Computed values

Mg4Pd2PtAg in R-3m was studied in r²SCAN, where its mean atomic volume equals 16.2 Å^3/atom.

Within r²SCAN, MgHf2Nb in P4/mmm is found to have a mean atomic volume of 21.1 Å^3/atom.